First-principles data

1. cubic gallium monophosphide, antisite Ga on the P sublattice, charge +1, spin 3/2, about Td symmetry, nucleus: P with 4 Ga at 2.35 to 2.36 Å, 7.72 Å from the atom with the most spin, mean of 12 alike: DD-PBE0 on HSE06 geometries (remark: the ground state is unsure; the isotropic part lacks core polarization) A_iso(³¹P) 6.72 MHz, axial hyperfine parameter b of phosphorus-31 (with A∥ = a + 2b) 2.05 MHz
2. zinc-blende indium monophosphide [F-43m, No. 216], P-site C neighboring In-site Cd, charge -1, spin 1/2, about C3v symmetry, nucleus: P with 3 In at 2.53 to 2.55 Å and 1 Cd at 2.56 Å, 4.3 Å from the atom with the most spin, mean of 3 alike: HSE06 (remark: the isotropic part lacks core polarization) A_iso(³¹P) 10.6 MHz, axial hyperfine parameter b of phosphorus-31 (with A∥ = a + 2b) 8.83 MHz